DFT results

MACE-MPA-0 (machine-learned potential) predicts that Mg2CdZnO4 (P4/mmm) has a formation energy of -1.96 eV/atom.